Calculated properties

[r²SCAN+D3(BJ)] monoclinic AgNCO [P2_1/m, No. 11], Be-for-N substitution (Be_N), 1 in 12: substitution energy E_sub = 2.20 eV